Al4CuIr3La2 (P-4m2); DFT-PBEsol; ΔHf: -0.69 eV/atom
Nb2WCo4Cu (Pmmm); DFT-r2SCAN; mass density: 10.90 g/cm³; average nearest-neighbor distance: 2.555 Å; unit-cell parameter a: 3.666 Å; length of lattice vector b: 3.673 Å; unit-cell parameter c: 7.566 Å; mean distance between the copper site and the 12 closest atoms: 2.680 Å
AgYSi (P63/mmc); OFR2; V/N: 20.2 A^3/atom
Lu4CO3 (Cmmm), -4.5% biaxial strain in the (001) plane; DFT-r2SCAN; longest O bond length in the first coordination shell: 2.384 Å; strain along the (001) plane normal: 2.979 %